Simulation summary

formula  symmetry  theory  ε<sub>∞</sub> (r2SCAN)
AgZnGaTe<sub>3</sub>  Cm  r2SCAN  9.54
Ca2Ti3O8  C2/m  r2SCAN  4.46